Computed values

Q: What does r²SCAN give for CGe3Pb4 [P-4m2] (+3% biaxial strain in the (001) plane)?
A: The lowest zone-centre optic mode frequency (negative when imaginary) is 29.44 cm-1.

Experiment gives O2Si (amorphous, fused quartz) a refractive index of 1.46 (visible). Experiment gives O2Si (phase not stated) an electronic permittivity of 2.37.
Task: estimate the r²SCAN result for O2Si [Ibam].
Answer: lowest zone-centre optic mode frequency (negative when imaginary) -45.26 cm-1, orientationally averaged electronic relative permittivity ε_r,∞ 2.343 and directionally averaged long-wavelength refractive index 1.531

Q: What does PBEsol give for AlBaCu2 [R-3m] (+2.25% uniaxial strain along [0001])?
A: The lowest zone-centre optic mode frequency (negative when imaginary) is 53.03 cm-1.

Q: What does r²SCAN give for Mg3WAs3 [Cmcm]?
A: The lowest zone-centre optic mode frequency (negative when imaginary) is -77.92 cm-1.

Task: estimate the WC result for CsF6Os [R-3m].
Answer: lowest zone-centre optic mode frequency (negative when imaginary) -72.36 cm-1

Task: estimate the PET-OMat-S+D3(BJ) (machine-learned potential) result for tetradymite-type Bi2SeTe2 (-3% uniaxial strain along [1-100]).
Answer: lowest zone-centre optic mode frequency (negative when imaginary) 37.93 cm-1

Q: What does HSE06 give for B4MnW [Immm] (remark: doubtful)?
A: The lowest zone-centre optic mode frequency (negative when imaginary) is 156.4 cm-1.

Q: What does PBEsol give for BaCo2F6 [P-31m] (+2.4% uniaxial strain along [11-20])?
A: The lowest zone-centre optic mode frequency (negative when imaginary) is 72.95 cm-1.

Q: What does PBEsol give for Co3Ni2Pd [P-6m2] (-0.5% biaxial strain in the (11-20) plane)?
A: The lowest zone-centre optic mode frequency (negative when imaginary) is 73.27 cm-1.

Q: What does PET-OMat-S (machine-learned potential) give for Al4AsGaP4 [R3m]?
A: The lowest zone-centre optic mode frequency (negative when imaginary) is 56.52 cm-1, the κ_l,avg (300 K) is 40.91 W/(m K), the lattice thermal conductivity perpendicular to the c axis at 300 K is 48.37 W/(m K), the lattice thermal conductivity κ_L along c at 300 K is 26.01 W/(m K) and the mean phonon thermal conductivity κ_ph at 300 K, excluding phonon-isotope scattering is 41.35 W/(m K).

Task: estimate the PET-OMat-S (machine-learned potential) result for AlSr2Zn [R3m].
Answer: lowest zone-centre optic mode frequency (negative when imaginary) 64.11 cm-1

Q: What does HSE06 give for Cd2STe [Pmn21] (at 2 GPa)?
A: The lowest zone-centre optic mode frequency (negative when imaginary) is 31.79 cm-1.

Task: estimate the HSE06 result for CO3Rb [R-3c] (on the lattice of CsCO3).
Answer: lowest zone-centre optic mode frequency (negative when imaginary) 44.53 cm-1

Q: What does r²SCAN give for NTi2Zn MAX phase?
A: The lowest zone-centre optic mode frequency (negative when imaginary) is 85.44 cm-1.

Q: What does PBEsol give for AlLaNiPt [R3m]?
A: The lowest zone-centre optic mode frequency (negative when imaginary) is 88.48 cm-1, the ρ_ph(300 K) in the ab plane is 14.58 uOhm cm, the c-axis ρ_e-ph at 300 K is 30.06 uOhm cm, the electron-phonon coupling constant λ is 0.342 and the mean free path of electrons at 300 K is 7.891 nm.

Task: estimate the PBEsol result for Hf2Rh [I4/mcm].
Answer: lowest zone-centre optic mode frequency (negative when imaginary) 72.22 cm-1

Q: What does r²SCAN give for CGe3Pb2 [Cm] (on the lattice of Sn2Ge3C)?
A: The lowest zone-centre optic mode frequency (negative when imaginary) is 33.57 cm-1.

Task: estimate the LDA result for NaScTe2 [P-42_1m] (on the lattice of ScAgTe2).
Answer: lowest zone-centre optic mode frequency (negative when imaginary) -72.53 cm-1

Q: What does r²SCAN give for Cs5FH4 [R-3m]?
A: The lowest zone-centre optic mode frequency (negative when imaginary) is 25.14 cm-1, the orientationally averaged electronic relative permittivity ε_r,∞ is 2.747, the directionally averaged long-wavelength refractive index is 1.657 and the optical anisotropy Δn (n_e − n_o) is -0.001.

Q: What does PBEsol give for Mg3Se2Te [Imm2]?
A: The lowest zone-centre optic mode frequency (negative when imaginary) is 55.70 cm-1, the orientationally averaged electronic relative permittivity ε_r,∞ is 5.122 and the directionally averaged long-wavelength refractive index is 2.263.

Q: What does r²SCAN give for AuCuRb2Se2 [C2/m] (+2% uniaxial strain along [001], other dimensions held)?
A: The lowest zone-centre optic mode frequency (negative when imaginary) is 25.13 cm-1, the orientationally averaged electronic relative permittivity ε_r,∞ is 4.309 and the directionally averaged long-wavelength refractive index is 2.076.

Q: What does r2SCAN+rVV10 give for PtSe3TeZr [P3m1]?
A: The lowest zone-centre optic mode frequency (negative when imaginary) is 26.59 cm-1.

Task: estimate the HSE06 result for As2Ca4ClI [R-3m].
Answer: lowest zone-centre optic mode frequency (negative when imaginary) 39.17 cm-1

Q: What does r²SCAN give for CuPt-ordered AsIn2Sb (remark: metallic, and in good metals electrons carry most of the heat; the lattice part leaves out scattering by electrons, so may be too high)?
A: The lowest zone-centre optic mode frequency (negative when imaginary) is 37.98 cm-1, the κ_l,avg (300 K) is 12.50 W/(m K), the lattice thermal conductivity perpendicular to the c axis at 300 K is 12.55 W/(m K), the lattice thermal conductivity κ_L along c at 300 K is 12.40 W/(m K) and the mean phonon thermal conductivity κ_ph at 300 K, excluding phonon-isotope scattering is 12.55 W/(m K).